Computed values

Compound; System; Method; Remark; ΔH(298 K) relative to separated reactants [kJ/mol]
gas-phase WO(CH3)F3···Al(CH3)3 adduct formed prior to ligand exchange to WO(CH3)2F2 and Al(CH3)2F; total electron spin 0; PW6B95-D3(BJ)//ωB97X-D3(BJ); not checked against measurements; -40.0
reactant complex of the gas-phase ligand exchange Ru(EtCp)(dmpd) + AlCl3 → Ru(dmpd)Cl + Al(EtCp)Cl2; "singlet; dmpd: 2,4-dimethylpentadienyl"; r²SCAN-D4//ωB97X-D3(BJ); not checked against measurements; -121.5
gas-phase Ir(CH3)F5 + Al(CH3)3 ligand-exchange product complex before dissociation into Ir(CH3)2F4 and Al(CH3)2F; spin quartet; PW6B95-D3(BJ)//ωB97X-D3(BJ); "not checked against measurements; strong spin-orbit coupling is left out"; -456.2
the reactant complex of the gas-phase protolysis GaF3 + (CH3)2NNH2 → Ga(CH3N(CH3)NH)F2 + HF; singlet; r²SCAN-D4//ωB97X-D3(BJ); not checked against measurements; -184.0
the reactant complex of the gas-phase oxidative addition RhCl(PF3) + HF → RhHClF(PF3); triplet; PBE0-D3(BJ)//ωB97X-D3(BJ); not checked against measurements; -43.4
reactant complex of the gas-phase protolysis Cu(dmap)2 + H2O2 → Cu(dmap)(OOH) + Hdmap; "doublet; Hdmap: 1-dimethylamino-2-propanol, dmap: 1-dimethylamino-2-propoxide"; PW6B95-D3(BJ)//ωB97X-D3(BJ); not checked against measurements; -59.7
product complex of the gas-phase ligand exchange Ta((CH3)3CN)(N(CH3)2)3 + SiH2Cl2 → Ta((CH3)3CN)(N(CH3)2)2Cl + SiH2ClN(CH3)2; total electron spin 0; PW6B95-D3(BJ)//ωB97X-D3(BJ); not checked against measurements; -139.6
precursor complex for gas-phase protolysis, Ta(N(CH3)2)5 + N2H4 → Ta(N(CH3)2)4(NH2NH) + HN(CH3)2; total electron spin 0; r²SCAN-D4//ωB97X-D3(BJ); not checked against measurements; -52.3
reactant complex of the gas-phase ligand exchange WH2Cp2 + Al(N(CH3)2)3 → WH(N(CH3)2)Cp2 + AlH(N(CH3)2)2; total electron spin 0; r²SCAN-D4//ωB97X-D3(BJ); not checked against measurements; -50.3
reactant complex of the gas-phase abstraction Pt(MeCp)(CH3)3 + F → Pt(cyclo[C(CH2)CHCHCHCH])(CH3)3 + HF; spin multiplicity 2; r²SCAN-D4//ωB97X-D3(BJ); not checked against measurements; -220.0
gas-phase RuCl2(CO)3 + Al(CH3)3 ligand-exchange product complex before dissociation into Ru(CH3)Cl(CO)3 and Al(CH3)2Cl; total electron spin 0; PW6B95-D3(BJ)//ωB97X-D3(BJ); not checked against measurements; -246.2
the reactant complex of the gas-phase abstraction Ti(N(CH3)2)2Cl2 + OH → Ti(CH3NCH2)(N(CH3)2)Cl2 + H2O; doublet; PBE0-D3(BJ)//ωB97X-D3(BJ); not checked against measurements; -200.5
complex of SiCl(CH3)3 with atomic oxygen that precedes the gas-phase abstraction yielding SiCl(CH2)(CH3)2 and OH; spin triplet; PW6B95-D3(BJ)//ωB97X-D3(BJ); not checked against measurements; -8.6
the product complex of the gas-phase abstraction ReCl5 + CH3 → ReCl4 + CH3Cl; quartet; r²SCAN-D4//ωB97X-D3(BJ); "not checked against measurements; strong spin-orbit coupling is left out"; -114.0
gas-phase GaF3···SiH2I2 adduct formed prior to ligand exchange to GaF2I and SiH2FI; total electron spin 0; ωB97M-V//ωB97X-D3(BJ); not checked against measurements; -60.8
reactant complex of the gas-phase ligand exchange SiH2(CH3)(N(CH3)2) + Al(CH3)3 → SiH(CH3)2(N(CH3)2) + AlH(CH3)2; total electron spin 0; r²SCAN-D4//ωB97X-D3(BJ); not checked against measurements; -98.2
reactant complex of the gas-phase oxidative addition Rh(C2H4)Cp + H2S → RhH(C2H4)Cp(SH); total electron spin 0; PW6B95-D3(BJ)//ωB97X-D3(BJ); not checked against measurements; -102.9
reactant complex of the gas-phase ligand exchange Ni(tmeda)Cl2 + Al(CH3)3 → Ni(tmeda)(CH3)Cl + Al(CH3)2Cl; "triplet; tmeda: tetramethylethylenediamine"; PW6B95-D3(BJ)//ωB97X-D3(BJ) (ωB97X-V for some structures); not checked against measurements; -77.7
the reactant complex of the gas-phase reaction Hf(CH3O)3Cp + Si(OH)3(Si(OH)3) → Hf(Si(OH)3)(CH3O)2Cp + Si(OH)3(OCH3); "singlet; second reactant: a molecular model of an oxygen vacancy, which is an Si-Si bond; surface modeled: silica"; PBE0-D3(BJ)//ωB97X-D3(BJ); not checked against measurements; -66.0
gas-phase RuHCl3 + AlH3 ligand-exchange product complex before dissociation into RuH2Cl2 and AlH2Cl; total electron spin 0; ωB97M-V//ωB97X-D3(BJ); "not checked against measurements; a ground state's spin is unsure"; -302.3